Calculated properties

GFN1-xTB (tight binding) run on GeSi7 in P-43m, biaxially strained by -0.75% in the (001) plane finished: calculated band gap = 0.20 eV
GGA-PBEsol run on vacancy-ordered double perovskite Rb2SnBr6 in Fm-3m, -1.5% biaxial strain in the (110) plane finished: calculated band gap = 1.04 eV
GGA-PBE run on Ga4AgAu in Pmn21 finished: calculated band gap = 0.00 eV
HSE06@PBE run on In2GaAlS6 in P-6m2, at 1 GPa finished: calculated band gap = 1.38 eV
DFT-LDA run on Sn6Ti6Sc in P6/mmm finished: calculated band gap = 0.00 eV
GGA-PBEsol run on GaAlN2 in P3m1 finished: calculated band gap = 2.82 eV
r2SCAN meta-GGA run on MoWO6 in P4/mmm finished: calculated band gap = 0.48 eV
HSE06@PBE run on ZnCaSSe in P3m1 finished: calculated band gap = 2.92 eV